Simulation summary

bimolecular gas-phase exchange VOCl₃ + AlI₃ → VOCl₂I + AlClI₂ by ωB97X-D3(BJ) => length of the newly formed V–I bond in the first product 2.47 Å, Mayer bond order (MBO) of the newly formed V–I bond in the first product 1.25, first product's Hirshfeld charge on vanadium 0.39 e